Simulation summary

With r2SCAN+rVV10, we obtain for the etch step (*Ge)2(*GeH)Ge(OH) + H2O(g) → (*Ge)(*GeH)Ge(OH)2 + *GeH (H2O breaking the Ge-Ge back bond) on Ge(100)-(2×1) saturated with coadsorbed OH and H (one of each per dimer, OH in a same-side arrangement along the row) (reactive Ge, pre-reaction bond lengths O 1.80, Ge 2.44, Ge 2.45, Ge 2.52 Å, 2.45 Å bond broken, 1.28 nm² supercell) a Ge-O distance at the transition state (a bond that the reaction forms) of 1.90 Å, a Ge-H distance at the transition state (a bond that the reaction forms) of 1.77 Å, a O-H distance at the transition state (a bond that the reaction breaks) of 1.25 Å, a Ge-Ge distance at the transition state (a bond that the reaction breaks) of 3.44 Å and a lower bound on the transition state's imaginary frequency of 850 cm-1.